When F⁻-induced Si–O scission of Si(NHSiH<sub>3</sub>)(OSiH<sub>3</sub>)(OH)-OSiH<sub>3</sub> (SiON cluster model) in water (with 3 extra explicit water molecules and 1 M etchant, via an associative route) is calculated with ωB97M-V/C-PCM//B3LYP-D4 (remark: this method missed its lab check; the change with temperature is unreliable), the log10 of the Eyring rate per bond in s⁻¹ (80 °C, 1 mol/L of etchant) is 1.8.

When Si-N bond breaking by F⁻(aq) in SiCN modeled as a Si(NH<sub>2</sub>)<sub>3</sub>-NHCH<sub>3</sub> cluster (with 3 extra explicit water molecules and 1 M etchant, via an associative route) is calculated with PBE0-D3(BJ)/SMD//B3LYP-D4 (remark: this method missed its lab check; the change with temperature is unreliable; ωB97M-V's Si-N barriers are far below those from measured etch rates), the log10 of the Eyring rate per bond in s⁻¹ (80 °C, 1 mol/L of etchant) is -0.1.